Computed values

According to HSE06, the (001) face of ZrGe₃ [No. 63] (film 5.7 angstroms in thickness) (remark: doubtful: it includes the strain energy of another functional's geometry) has a surface energy of 1.21 J/m2.